Simulation summary

[transition-state theory on optB88-vdW//r2SCAN+rVV10] TiN(100) (clean surface), tricarbonyl(1,3-cyclohexadiene)ruthenium adsorbed on a full inhibitor layer of trimethoxy(propyl)silane (bound by Si(nPr)(OMe)3 → SiC5H13O2* + CH3O*; 1.7 per nm²), less one molecule per cell,, 10 Pa gas pressure, 1.78 nm² cell (remark: not checked against measurements; with estimated vibrations): log10 of the equilibrium fractional coverage by the intact molecule, ignoring reactions (250 °C) = -5.5
[rev-vdW-DF2//r2SCAN+rVV10] amorphous HfO2 with 6.7 OH per nm², reaction O-H* + HfCpCl3 → O-Hf(C5H5)Cl2* + HCl (HfCpCl3 = trichloro(cyclopentadienyl)hafnium) at a full inhibitor layer of acetylacetone (enol) (bound by Hacac + OH* → C5H7O2* + H2O; 3.3 per nm²), less one molecule per cell,, 1.19 nm² cell (remark: not checked against measurements; from a constrained structure, not a true saddle; one patch of a glass that a learned potential made; the inhibitors move aside, over an unknown barrier; the true top may be higher): transition-state energy (relative to the separated reactants) = 0.64 eV, activation barrier (from the adsorbed state) = 1.08 eV, shift of the transition-state energy by the inhibitor (inhibited less uninhibited surface, each at its best site) = 1.60 eV
[transition-state theory on r2SCAN+rVV10] clean tungsten (110) surface, reaction MoO2Br2 → MoO2Br* + Br* at a full inhibitor layer of (dimethylamino)trimethylsilane (bound by SiMe3(NMe2) → SiC5H14N* + ½ H2; 2.0 per nm²), less one molecule per cell,, 10 Pa gas pressure, 1.48 nm² cell (remark: not checked against measurements; with estimated vibrations): log10 of the net rate per site in s⁻¹, ignoring competing reactions (250 °C) = 4.1, log10 of the net rate per site in s⁻¹, ignoring competing reactions (400 °C) = 4.0, log10 of the net rate per site in s⁻¹, ignoring competing reactions (550 °C) = 3.9